{"compound": "Pu3GeC", "space_group": "P6_3/mmc", "method": "DFT (r2SCAN)", "ρλ along the worst axis [×10⁻¹⁶ Ω m²]": 148, "degree of transport spin polarisation [%]": 100}
{"compound": "Ca2Au3Ga5", "space_group": "Cmc21", "method": "DFT (r2SCAN)", "distance between the nearest gold and gallium atoms [Å]": 2.59, "nearest-neighbour spacing d(Ga–Ga) [Å]": 2.63, "distance between the nearest calcium and gold atoms [Å]": 2.99, "distance between the nearest calcium and gallium atoms [Å]": 3.04}